BaVF6 (C2/m) | HSE06 hybrid DFT | computed band gap: 3.22 eV